Calculated properties

At the HISS level, Au₂Zn₄Zr₃ (C2/m, #12) shows a calculated VBM–CBM gap of 0.0 eV.